[transition-state theory on optB88-vdW//r2SCAN+rVV10] bare Co(0001), MoCl5 adsorbed on a full inhibitor layer of (dimethylamino)trimethylsilane (bound by SiMe3(NMe2) → SiC5H14N* + ½ H2; 2.0 per nm²), 1.47 nm² cell, gas at 10 Pa (remark: not checked against measurements; the inhibitors move aside, over an unknown barrier; with estimated vibrations): log10 of the fractional coverage of physisorbed or chemisorbed intact molecules in equilibrium with the gas at 400 °C, not counting reactions = 0.0
[transition-state theory on rev-vdW-DF2//r2SCAN+rVV10] amorphous HfO₂ film surface with an areal OH density of 6.7/nm², tetrakis(ethylmethylamido)hafnium adsorbed on a full inhibitor layer of (dimethylamino)trimethylsilane (bound by SiMe3(NMe2) + H* → SiC3H9* + C2H7N; 2.5 per nm²), 1.19 nm² supercell, gas pressure 10 Pa (remark: not checked against measurements; one patch of a glass that a learned potential made; with estimated vibrations): log10 of the fractional coverage of physisorbed or chemisorbed intact molecules in equilibrium with the gas at 250 °C, not counting reactions = -9.7
[transition-state theory on rev-vdW-DF2//r2SCAN+rVV10] amorphous Ta₂O₅ film surface with an areal OH density of 4.7/nm², H2 adsorbed on a full inhibitor layer of butanethiol (bound by BuSH + OH* → C4H9S* + H2O; 3.1 per nm²), 1.27 nm² supercell, gas pressure 10 Pa (remark: r2SCAN+rVV10 missed its lab check on layers' densities and losses; one patch of a glass that a learned potential made; the slab has a lower form): log10 of the fractional coverage of physisorbed or chemisorbed intact molecules in equilibrium with the gas at 250 °C, not counting reactions = -8.9
[transition-state theory on r2SCAN+rVV10] bare molybdenum(110), MoO2Cl2 adsorbed on a full inhibitor layer of ethanol (bound by EtOH → C2H5O* + ½ H2; 5.9 per nm²), 1.54 nm² supercell, gas pressure 10 Pa (remark: not checked against measurements; it binds more strongly between the inhibitors; the adsorbed precursor is ionized, so this holds only at about one per cell; with estimated vibrations): log10 of the fractional coverage of physisorbed or chemisorbed intact molecules in equilibrium with the gas at 400 °C, not counting reactions = -4.0
[transition-state theory on ωB97M-V//r2SCAN+rVV10] methylated amorphous SiO2 (a model of SiOCH), with 2.8 Si-CH3 and 1.4 OH per nm², (cyclopentadienyl)trimethoxohafnium adsorbed, 1.45 nm² cell, gas at 10 Pa (remark: not checked against measurements; one patch of a glass that a learned potential made; the slab may have a lower form): log10 of the fractional coverage of physisorbed or chemisorbed intact molecules in equilibrium with the gas at 250 °C, not counting reactions = -7.0
[transition-state theory on ωB97M-V//r2SCAN+rVV10] amorphous Si₃N₄ surface with 4.3 NH₂ nm⁻² and 4.3 NH nm⁻², MoO2Cl2 adsorbed on a full inhibitor layer of 1,2,4-triazole (bound by triazole + NH2* → C2H2N3* + NH3; 3.4 per nm²), less one molecule per cell,, 1.16 nm² supercell, gas pressure 10 Pa (remark: not checked against measurements; one patch of a glass that a learned potential made; the slab has a lower form; with estimated vibrations): log10 of the fractional coverage of physisorbed or chemisorbed intact molecules in equilibrium with the gas at 400 °C, not counting reactions = -2.1
[transition-state theory on optB88-vdW//r2SCAN+rVV10] bare W(110), HfI4 adsorbed on a full inhibitor layer of (dimethylamino)trimethylsilane (bound by SiMe3(NMe2) → SiC5H14N* + ½ H2; 2.0 per nm²), less one molecule per cell,, 1.48 nm² cell, gas at 10 Pa (remark: not checked against measurements; with estimated vibrations): log10 of the fractional coverage of physisorbed or chemisorbed intact molecules in equilibrium with the gas at 250 °C, not counting reactions = 0.0
[transition-state theory on r2SCAN+rVV10] amorphous Al₂O₃ film surface with an areal OH density of 7.2/nm², MoCl5 adsorbed on a full inhibitor layer of benzotriazole (bound by benzotriazole + OH* → C6H4N3* + H2O; 3.6 per nm²), less one molecule per cell,, 1.11 nm² supercell, gas pressure 10 Pa (remark: not checked against measurements; one patch of a glass that a learned potential made; the slab has a lower form; with estimated vibrations): log10 of the fractional coverage of physisorbed or chemisorbed intact molecules in equilibrium with the gas at 400 °C, not counting reactions = -3.5
[transition-state theory on optB88-vdW//r2SCAN+rVV10] bare copper(111), (cyclopentadienyl)tris(dimethylamido)hafnium adsorbed on a full inhibitor layer of butylamine (bound by BuNH2 → C4H10N* + ½ H2; 6.1 per nm²), 1.48 nm² supercell, gas pressure 10 Pa (remark: not checked against measurements; with estimated vibrations): log10 of the fractional coverage of physisorbed or chemisorbed intact molecules in equilibrium with the gas at 250 °C, not counting reactions = -9.7
[transition-state theory on ωB97M-V//r2SCAN+rVV10] Si(100)-(2×1), with one H on each dimer atom, tetrakis(ethylmethylamido)hafnium adsorbed, 1.18 nm² cell, gas at 10 Pa (remark: not checked against measurements): log10 of the fractional coverage of physisorbed or chemisorbed intact molecules in equilibrium with the gas at 250 °C, not counting reactions = -6.9
[transition-state theory on rev-vdW-DF2//r2SCAN+rVV10] bare ruthenium(0001), tricarbonyl(trimethylenemethane)ruthenium adsorbed on a full inhibitor layer of ethanethiol (bound by EtSH → C2H5S* + ½ H2; 6.3 per nm²), less one molecule per cell,, 1.57 nm² supercell, gas pressure 10 Pa (remark: not checked against measurements; with estimated vibrations): log10 of the fractional coverage of physisorbed or chemisorbed intact molecules in equilibrium with the gas at 250 °C, not counting reactions = -10.8
[transition-state theory on r2SCAN+rVV10] bare TiN(100) surface, MoCl5 adsorbed on a full inhibitor layer of 1,2,4-triazole (bound by triazole → C2H2N3* + ½ H2; 5.6 per nm²), less one molecule per cell,, 1.78 nm² supercell, gas pressure 10 Pa (remark: not checked against measurements; with estimated vibrations): log10 of the fractional coverage of physisorbed or chemisorbed intact molecules in equilibrium with the gas at 400 °C, not counting reactions = -4.5